Calculations on GaCuSeTe [I4mm] with LDA yield a near-Fermi-level density of states (DOS, window half-width ≈ 0.2 eV) of 0.423 states/eV per atom and an average Fermi velocity of 7.047 10⁵ m/s. With PBEsol, we obtain for LaTiO2Se [P4/mmm] a near-Fermi-level density of states (DOS, window half-width ≈ 0.2 eV) of 0.367 states/eV per atom. With r2SCAN, we obtain for β′-ZnAg ((001)-plane biaxial strain: -2.25%, cell clamped out of plane) a near-Fermi-level density of states (DOS, window half-width ≈ 0.2 eV) of 0.229 states/eV per atom, an average Fermi velocity of 15.42 10⁵ m/s and a mean biaxial stress (tension positive) of -5.717 GPa. Calculations on Nb₂Ta [Fmmm] with revPBE yield a near-Fermi-level density of states (DOS, window half-width ≈ 0.2 eV) of 1.460 states/eV per atom and an average Fermi velocity of 4.625 10⁵ m/s.